Calculated properties

crystal & case & method & remark & slab valence band maximum (VBM) including surface states, relative to vacuum, before reaction [eV] & pre-reaction lowest unoccupied energy level of the slab with respect to vacuum [eV] & vacuum-aligned highest occupied level of the product slab, free of gaseous products [eV] & lowest unoccupied energy level of the slab relative to vacuum after the reaction step and removal of any gaseous product [eV] \\
\hline
Si(100)-(2×1), with one Br on each dimer atom & etch step (*Si)2(*SiBr)SiBr + H2O(g) + H2O(g) → (*Si)2(*SiBr)Si(OH) + HBr(g) + H2O(g) (H2O replacing Br, with a second H2O as the proton's relay), 1.18 nm² cell & r2SCAN+rVV10 & its k-points omit Γ, so the gap may be too wide & -5.95 & -4.47 & -5.94 & -4.47 \\